at 1064 nm, r2SCAN carried to HSE06's gap by Miller's rule predicts that KCd2AlO4 in I-42m (wavelength: 1064) has a phase-matched effective d at 1064 nm in the best direction of 1.56 pm/V, a phase-matched d²/n³ at 1064 nm of 0.36 pm²/V², a powder's d at 1064 nm of 1.52 pm/V and a largest d for like polarisations at 1064 nm of 2.08 pm/V.
at 1064 nm, r2SCAN carried to HSE06's gap by Miller's rule predicts that Sr2H2(BH4)Br in R3m, rhombohedral (wavelength: 1064) has a phase-matched effective d at 1064 nm in the best direction of 1.17 pm/V, a phase-matched d²/n³ at 1064 nm of 0.273 pm²/V², a powder's d at 1064 nm of 1.08 pm/V and a largest d for like polarisations at 1064 nm of 1.72 pm/V.
at 1064 nm, r2SCAN carried to HSE06's gap by Miller's rule gives CaAlSiN3 in Cc, monoclinic (wavelength: 1064) a phase-matched effective d at 1064 nm in the best direction of 0.00 pm/V, a phase-matched d²/n³ at 1064 nm of 0.00 pm²/V², a powder's d at 1064 nm of 2.16 pm/V and a largest d for like polarisations at 1064 nm of 3.03 pm/V.
at 1064 nm, r2SCAN carried to HSE06's gap by Miller's rule predicts that CsSnH3 in Cm, monoclinic (wavelength: 1064) has a phase-matched effective d at 1064 nm in the best direction of 0.00 pm/V, a phase-matched d²/n³ at 1064 nm of 0.00 pm²/V², a powder's d at 1064 nm of 3.09 pm/V and a largest d for like polarisations at 1064 nm of 5.36 pm/V.
at 1064 nm, r2SCAN carried to HSE06's gap by Miller's rule gives LiAlSi2S6 in Fdd2, orthorhombic (wavelength: 1064) a phase-matched effective d at 1064 nm in the best direction of 2.27 pm/V, a phase-matched d²/n³ at 1064 nm of 0.62 pm²/V², a powder's d at 1064 nm of 3.08 pm/V and a largest d for like polarisations at 1064 nm of 5.49 pm/V.
at 1064 nm, r2SCAN carried to HSE06's gap by Miller's rule gives CaSiN2 in I-42d, tetragonal (wavelength: 1064) a phase-matched effective d at 1064 nm in the best direction of 0.00 pm/V, a phase-matched d²/n³ at 1064 nm of 0.00 pm²/V², a powder's d at 1064 nm of 3.78 pm/V and a largest d for like polarisations at 1064 nm of 5.16 pm/V.
at 1064 nm, r2SCAN carried to HSE06's gap by Miller's rule gives Li2CaGeO4 in I-42m, tetragonal (wavelength: 1064) a phase-matched effective d at 1064 nm in the best direction of 0.00 pm/V, a phase-matched d²/n³ at 1064 nm of 0.00 pm²/V², a powder's d at 1064 nm of 0.53 pm/V and a largest d for like polarisations at 1064 nm of 0.73 pm/V.
at 1064 nm, r2SCAN carried to HSE06's gap by Miller's rule gives Y3BiO4Cl4 in Pmm2, orthorhombic (wavelength: 1064) a phase-matched effective d at 1064 nm in the best direction of 1.07 pm/V, a phase-matched d²/n³ at 1064 nm of 0.131 pm²/V², a powder's d at 1064 nm of 1.35 pm/V and a largest d for like polarisations at 1064 nm of 1.75 pm/V.
at 1064 nm, r2SCAN carried to HSE06's gap by Miller's rule predicts that Sr2ZnWN4 in I-4, tetragonal (wavelength: 1064) has a phase-matched effective d at 1064 nm in the best direction of 13.23 pm/V, a phase-matched d²/n³ at 1064 nm of 13.875 pm²/V², a powder's d at 1064 nm of 12.08 pm/V and a largest d for like polarisations at 1064 nm of 16.50 pm/V.
at 1064 nm, r2SCAN carried to HSE06's gap by Miller's rule predicts that KNaTeO3 in R3c, rhombohedral (wavelength: 1064) has a phase-matched effective d at 1064 nm in the best direction of 3.60 pm/V, a phase-matched d²/n³ at 1064 nm of 2.723 pm²/V², a powder's d at 1064 nm of 3.95 pm/V and a largest d for like polarisations at 1064 nm of 5.27 pm/V.
at 1064 nm, r2SCAN carried to HSE06's gap by Miller's rule gives SnHPO3 in R3, rhombohedral (wavelength: 1064) a phase-matched effective d at 1064 nm in the best direction of 1.46 pm/V, a phase-matched d²/n³ at 1064 nm of 0.40 pm²/V², a powder's d at 1064 nm of 1.51 pm/V and a largest d for like polarisations at 1064 nm of 2.06 pm/V.
at 1064 nm, r2SCAN carried to HSE06's gap by Miller's rule gives CaGeN2 in I-42d, tetragonal (wavelength: 1064) a phase-matched effective d at 1064 nm in the best direction of 7.26 pm/V, a phase-matched d²/n³ at 1064 nm of 4.687 pm²/V², a powder's d at 1064 nm of 6.15 pm/V and a largest d for like polarisations at 1064 nm of 8.41 pm/V.
at 1064 nm, r2SCAN carried to HSE06's gap by Miller's rule gives TlNO3 in R3m, rhombohedral (wavelength: 1064) a phase-matched effective d at 1064 nm in the best direction of 5.45 pm/V, a phase-matched d²/n³ at 1064 nm of 5.53 pm²/V², a powder's d at 1064 nm of 4.18 pm/V and a largest d for like polarisations at 1064 nm of 6.38 pm/V.
at 1064 nm, r2SCAN carried to HSE06's gap by Miller's rule gives LaBiSb2O8 in C2, monoclinic (wavelength: 1064) a phase-matched effective d at 1064 nm in the best direction of 1.76 pm/V, a phase-matched d²/n³ at 1064 nm of 0.331 pm²/V², a powder's d at 1064 nm of 1.41 pm/V and a largest d for like polarisations at 1064 nm of 2.50 pm/V.
at 1064 nm, r2SCAN carried to HSE06's gap by Miller's rule predicts that YGaTeO6 in P312, trigonal (wavelength: 1064) has a phase-matched effective d at 1064 nm in the best direction of 0.80 pm/V, a phase-matched d²/n³ at 1064 nm of 0.099 pm²/V², a powder's d at 1064 nm of 0.70 pm/V and a largest d for like polarisations at 1064 nm of 1.02 pm/V.
at 1064 nm, r2SCAN carried to HSE06's gap by Miller's rule predicts that TlNbV2O8 in Pc, monoclinic (wavelength: 1064) has a phase-matched effective d at 1064 nm in the best direction of 6.46 pm/V, a phase-matched d²/n³ at 1064 nm of 4.84 pm²/V², a powder's d at 1064 nm of 7.96 pm/V and a largest d for like polarisations at 1064 nm of 10.44 pm/V.